Computed values

## reaction HI* + F* → HF* + I* on Ru(0001) precovered with 11.8 F per nm², cell cross-section 1.02 nm^2
rev-vdW-DF2 results
remark: this method missed its lab check on clean surfaces' barriers; an adsorbed state may be short-lived; the barrier may be far too high, as the top wasn't joined to the reactant; a lower path, on which other bonds change too, may exist; no saddle, as the path falls straight to the products
energy of the proposed path's top above the separately adsorbed products: 2.41 eV

## reaction H2O2* → 2 OH* on Mo(110) precovered with 1.7 PhEt per nm², 1.75 nm² cell, PhEt: ethylbenzene
RPBE//rev-vdW-DF2 results
remark: the search may have missed a lower arrangement of the layer; no saddle, as the path falls straight to the products; a reactant or product has no intact minimum
energy of the proposed path's top above the separately adsorbed products: 4.70 eV
energy of the proposed path's top relative to the gas-phase reactant: 0.04 eV

## MoF6* dissociation to MoF5* + F* over F-precovered (14.5 nm⁻²), Si-terminated tetragonal MoSi2(112), cell cross-section 1.24 nm^2
rev-vdW-DF2 results
remark: this method missed its lab check on clean surfaces' barriers; the surface itself rearranges; the layer rearranges into a lower form than its reference; an adsorbed state may be short-lived; it may split as it lands; the layer has a lower arrangement that the search missed; counts from the reactant's rearranged layer; the top may be too high, as its layer is in a higher form than the reactant's; may include a further rebuilding of the surface; no saddle was found on the path
energy of the proposed path's top above the separately adsorbed products: 0.62 eV

## surface reaction SiH2I2* → SiH2I* + I* over Si-terminated CoSi2(111) with a preadsorbed ethylcyclopentadienyl density of 3.4 per nm², cell cross-section 1.49 nm^2
RPBE//rev-vdW-DF2 results
remark: the layer rearranges into a higher form than its reference, and a lower one may exist; the layer has a lower arrangement that the search missed; a lower path may have been missed; no saddle, and the path may rise further
energy of the proposed path's top above the separately adsorbed products: 2.94 eV

## splitting of surface-bound Si3H8 into adsorbed SiH3SiH2SiH2 and one hydrogen adatom on the silicon-terminated (10-12) face of NbSi2 precovered with 9.1 chlorine atoms per square nanometer, cell cross-section 1.53 nm^2
RPBE//rev-vdW-DF2 results
remark: the surface itself rearranges; the layer rearranges into a lower form than its reference; the layer rearranges into a higher form than its reference, and a lower one may exist; the layer has a lower arrangement that the search missed; the search may have missed a lower arrangement of the layer; may include a further rebuilding of the surface; the barrier may be far too high, as the top wasn't joined to the reactant; getting through the layer probably has a higher barrier; no saddle, as the path falls straight to the products; further bonds break past the saddle
energy of the proposed path's top above the separately adsorbed products: 1.95 eV

## reaction Si2H6* → 2 SiH3* on Ni/Si-terminated NiSi(111) precovered with 1.9 Me-amd per nm², 1.54 nm² cell, Me-amd: N,N'-dimethylacetamidinate
r2SCAN+rVV10//rev-vdW-DF2 results
remark: the same calculation in rev-vdW-DF2 missed its lab check on clean surfaces' barriers; the layer rearranges into a higher form than its reference, and a lower one may exist; the search may have missed a lower arrangement of the layer; the barrier may be far too high, as the top wasn't joined to the reactant; getting through the layer probably has a higher barrier; no saddle, as the path falls straight to the products
energy of the proposed path's top above the separately adsorbed products: 1.20 eV

## elementary step N2O* → N2* + O* on EtCp-covered Rh(111) (1.9 EtCp nm⁻²), cell cross-section 1.57 nm^2
RPBE//rev-vdW-DF2 results
remark: no saddle was found on the path; the top lies below the separated reactants or products
energy of the proposed path's top above the separately adsorbed products: 2.57 eV
energy of the proposed path's top relative to the gas-phase reactant: 0.26 eV

## fluorine transfer to the surface (MoF4* → MoF3* + F*) on Si-terminated Mo3Si(110) with an initial Si adatom density of 17.7 nm⁻², cell cross-section 1.35 nm^2
optB88-vdW//rev-vdW-DF2 results
remark: the same calculation in rev-vdW-DF2 missed its lab check on clean surfaces' barriers; an adsorbed state may be short-lived; the surface itself rearranges; the search may have missed a lower arrangement of the layer; no saddle, as the path falls straight to the products; the top lies below the separated reactants or products
energy of the proposed path's top above the separately adsorbed products: 1.09 eV

## O3* → O2* + O* on Ir(111) already carrying 2.9 × 10¹⁴ PF3/cm², cell cross-section 1.03 nm^2
rev-vdW-DF2 results
remark: this method missed its lab check on clean surfaces' barriers; no saddle, as the path falls straight to the products; the top lies below the separated reactants or products
energy of the proposed path's top above the separately adsorbed products: 2.07 eV
energy of the proposed path's top relative to the gas-phase reactant: -2.69 eV

## TiCl* decomposition into Ti* and Cl* on the Al-terminated (110) surface of Al3Ti precovered with 5.7 Al(CH3) species per nm², cell cross-section 1.4 nm^2
rev-vdW-DF2 results
remark: this method missed its lab check on clean surfaces' barriers; the layer rearranges into a lower form than its reference; an adsorbed state may be short-lived; the layer has a lower arrangement that the search missed; the search may have missed a lower arrangement of the layer; no saddle, and the path may rise further
energy of the proposed path's top above the separately adsorbed products: 0.61 eV